Computed values

compound	space group	method	remark	elastic Debye temperature [K]
Ir2 O8 Ru1 V1	Immm, no. 71	DFT (PBEsol)	doubtful	500.7
MoPdSe4	P21/c	SevenNet-l3i5 (machine-learned potential)	-	228.6
ordered In$_{0.25}$Ga$_{0.75}$As$_{0.75}$Sb$_{0.25}$	Pm, no. 6	PET-OMat-S (machine-learned potential)	-	264.8
ordered Cd$_{0.4}$Zn$_{0.6}$S$_{0.8}$Se$_{0.2}$	R3m, no. 160	DFT (PBEsol)	-	268.9
Al2 As3 B2 N1	C2, no. 5	DFT (PBEsol)	-	546.3
ordered SiMo$_{0.5}$W$_{0.5}$O$_5$	P$\bar{1}$, no. 2	DFT (PBEsol)	-	470.2
Ni1 Ru1 Ta2	P4/mmm, no. 123	HSE06 hybrid DFT	-	291.7
Sn2Ge3SiN8	R3m	DFT (PBEsol)	-	662.7
CuAgSiSe3	P21	B3LYP	-	238.5
CsCdP	P63/mmc	GAM	-	193.3
As2 Sr3	P$\bar{3}$m1, no. 164	DFT-LDA	-	223.0
Au1 Cs2 H5	I4mm, no. 107	DFT (PBEsol)	-	127.8